Compound & Symmetry & Case & Method & Remark & Result \\
\hline
wurtzite GaN & - & nearest-neighbor Mn_Ga–B_Ga pair, charge +1, C1 symmetry, local vibrational mode: the 2nd highest of 10 & DFT-r2SCAN & may lie within the host's longitudinal optical band & share of the mode's kinetic energy (on the defect's B) 0.36; share of the mode's kinetic energy (on an N 1.65 Å from the defect's B, the higher in share of 2 such) 0.15; share of the mode's kinetic energy (on an N 1.65 Å from the defect's B, the lower in share of 2 such) 0.12; share of the mode's kinetic energy (on an N 1.67 Å from the defect's B) 0.06; angle of the motion from the c axis (for the defect's B) 11 degrees \\
pristine aluminum (111) substrate & - & surface Al atom (bonded to 9 Al, and to W of the adsorbate; level with the adsorbate-free surface's top heavy atom; one of 2 alike) beside the adsorbed product of the step WCl5 → WCl4* + Cl*, coverage 0.91 per nm² & r²SCAN on r²SCAN+rVV10 geometries & the product may have lower forms & Bader charge of Al (ground state) 0.60 e; Bader charge of Al (with the core hole, counting its charge) -1.25 e \\
ZB GaAs & - & nearest-neighbor Va_Ga–S_As pair, charge -1, spin 1/2, about Cs symmetry, nucleus: Ga with 4 As at 2.44 to 2.47 Å, 2.44 Å from the atom with the most spin, mean of 2 alike & r²SCAN on HSE06 geometries & - & net spin on the atom (in its Voronoi cell) 0.006 electrons \\
amorphous indium gallium zinc oxide with an atomic ratio of In:Ga:Zn = 1:3:6 & - & O atom (bonded to 2 Ga and 1 Zn; 3.40 Å from the defect) at an O vacancy with one H 4.2 Å away (charge -1; as H on metal; the missing O was bonded to 1 Ga and 3 Zn; the metals nearest to the vacant site are Zn at 1.4 Å, Zn at 1.4 Å, Zn at 1.6 Å, Zn at 3.4 Å and Zn at 3.4 Å) & HSE06 on r²SCAN geometries & such values missed their lab check; a learned potential made the glass; metals trap two of the electrons, and in HSE06 such forms are almost never as stable as charge +1 & quadrupole coupling C_Q of ¹⁷O 5.22 MHz \\
wurtzite AlN & - & nearest-neighbor H_i–Ca_Al pair, net spin 0 μB at charge 0 and 1 μB at charge -1, in a metastable form at charge -1 & HISS & one charge is never the lowest (negative U) & mass-weighted displacement ΔQ between the charge states (0/-1) 1.59 amu^½ Å; largest displacement of an atom between the charge states (0/-1) 0.61 Å \\
substitutional C on an O site near the amorphous HfO2/amorphous InGaZn4O7 interface & - & 3.7 Å into the amorphous InGaZn4O7 from interface 1 & TASK & one site in one model; one charge is only metastable; the glass itself may hold the carrier; a nearby site is lower; a lower state of another sort isn't counted; includes a wider rearrangement of the stack; an unsure charge correction; the same calculation in HSE06 missed its lab check & transition level above valence band of amorphous InGaZn4O7 (+6/+4) -0.53 eV \\
alpha-Al2O3 & R-3c & Ru_i defect, charge -1, spin 1/2, about C1 symmetry, nucleus: O with 3 Al at 1.86 to 2.01 Å and 1 Ru at 2.01 Å, 2.01 Å from the atom with the most spin & PBEsol on HSE06 geometries & this charge is never the stable one; the sign means little, as η is near 1 & quadrupole coupling eQVzz/h of ¹⁷O -3.79 MHz \\
4H-SiC & - & nearest-neighbor Si_C–B_C pair, 4H polytype, charge 0, spin 1/2, on the quasi-cubic site of C and the quasi-cubic site of C, about C1 symmetry, nucleus: Si with 4 C at 1.88 to 1.89 Å, 4.78 Å from the atom with the most spin & DFT-HSE06 & - & net spin on the atom (in its Voronoi cell) 0.010 electrons; net s spin on the atom (in its PAW sphere) 0.001 electrons; net p spin on the atom (in its PAW sphere) 0.004 electrons; net d spin on the atom (in its PAW sphere) 0.002 electrons \\
gas-phase protolysis Ru(CH3)Cp(CO)2 + N2H4 → Ru(NH2NH)(CH3)(CO)2 + CpH & - & - & ωB97M-V//ωB97X-D3(BJ) & this method missed its lab check on activation energies; the saddle lies below the separated products & activation enthalpy at 298 K (from separated reactants, singlet path) 106.7 kJ/mol \\
non-crystalline As2Se3 & - & reaction As-Se + HCl → As-Cl + H-Se of one molecule with one As-Se bond, at the bond with the lowest transition state found & r²SCAN+rVV10 & barely checked against measurements; a learned potential made the glass; probably about 0.2 eV too low, to judge by coupled cluster on molecules; the attacked bond doesn't fully break & activation barrier (from the molecule's lowest state beside the bond) 0.66 eV \\
bare, unpassivated (101) surface of the anatase polymorph of TiO2 & - & N atom (in C6H14N; bonded to 2 C, and to Ti of the surface) of the adsorbed product of the step SiH3* → SiH2* + H* (earlier: SiH3(NiPr2) dissociates at its bond to NiPr2), coverage 0.86 per nm² & r²SCAN+rVV10 & the product may have lower forms & shortest bond length N-C 1.47 Å; longest bond length N-C 1.48 Å; bond length N-Ti (to the surface) 1.88 Å; height above the adsorbate-free surface's top heavy atom 1.4 Å \\
reaction ScHCp2* → ScCp2* + H* on Al/Sc-terminated Al3Sc(111) & - & - & harmonic transition-state theory on r²SCAN+rVV10//rev-vdW-DF2 & the same calculation in rev-vdW-DF2 missed its lab check on barriers; an adsorbate's ring lies on the surface, and has nearly left its metal & log10 of the forward rate constant in s⁻¹ (200 °C) 11.7; log10 of the forward rate constant in s⁻¹ (300 °C) 12.0; log10 of the forward rate constant in s⁻¹ (400 °C) 12.2 \\
amorphous In-Zn oxide (In:Zn = 5:1) & - & O atom (of a hydroxyl; neighbours In at 2.20 Å (which has 6 O), In at 2.23 Å (6 O), In at 2.29 Å (6 O); H at 0.995 Å; 1.0 Å from the defect) at interstitial H (charge +1; as a hydroxyl; nearest metals In at 2.6 Å, In at 2.7 Å, In at 2.7 Å, In at 2.8 Å and In at 3.0 Å), 1 eV broadening, energy scale calibrated to ZnO's measured peak & r²SCAN with half a core hole & such values missed their lab check; a learned potential made the glass & onset of the O K-edge absorption (where the cross-section reaches 0.25 Mb) 533.40 eV; centroid of the O K-edge absorption (over 528 to 548 eV) 539.77 eV; peak energy of the O K-edge absorption (1st of 2 peaks) 535.2 eV; peak energy of the O K-edge absorption (2nd of 2 peaks) 539.8 eV \\
one Cd atom on free-standing monolayer 1H-MoSe2 with O in place of one Se of the upper face & - & - & RPBE on r²SCAN+rVV10 geometries & the same calculation in r2SCAN+rVV10 missed its lab check & binding energy (at its deepest site, against the free atom, positive if bound) -0.21 eV; energy relative to the free atom (at the transition state for passing through) 5.78 eV; energy relative to an adatom on the pristine sheet (at its deepest site) 0.05 eV; energy relative to an adatom on the pristine sheet (at the transition state for passing through) 5.63 eV \\
quartz (SiO2) & P3221 & nearest-neighbor Sn_Si–S_O pair, net spin 0 μB at charge +2 and 1 μB at charge +1, in a metastable form at charge +1 & HISS & it has rearranged away from the named sites; one charge is never the lowest (negative U); such values missed their lab check & vertical emission energy if radiative (electron capture at charge +2) 4.00 eV; vertical photoionization energy (electron release from charge +1) 8.14 eV; vertical emission energy if radiative (hole capture at charge +1) 0.83 eV; vertical photoionization energy (hole release from charge +2) 4.97 eV \\
a bilayer of α-In2Se3-type In2S3 (fourfold side up) on α-In2Se3-type In2S3 (fourfold side down) in AbBcA AcBbA stacking & - & at +2% biaxial strain, sites lettered from the bottom, anions in capitals & HSE06-D3(BJ) on r²SCAN+rVV10 geometries & not checked against measurements; sensitive to the layer spacing, which this method didn't relax & energy relative to AbBcA BaCcB stacking 155.26 meV per unit cell \\